DFT results

compound  space group  functional  hole mass (at 13° from [101]) [m_e]  hole mass (at 20° from c) [m_e]  hole mass (along b) [m_e]
monoclinic Cr1 P2 Rb1 S7  C2, monoclinic  r2SCAN  2.7  6.2  16